Simulation summary

crystal; symmetry; method; result
Tb3Te4; Pbam, No. 55; r2SCAN; "mass density 6.81 g/cm^3; formation energy with respect to competing phases 23 meV/atom; total density of states (TDOS) at E_F 0.25 per eV per atom"
MgPdBe4; F-43m, No. 216; r2SCAN; net magnetic moment μ 0.00 μB/atom
SrMn2As2; I4/mmm, No. 139; HSE06; computed electronic band gap 1.04 eV
Bi2O2(SO3); P1; AFQMC on cohesion (with the RPA's size correction); "AFQMC atomization energy per atom 4.00 eV atom⁻¹; proportion of the cohesion energy arising from correlation effects 62 %"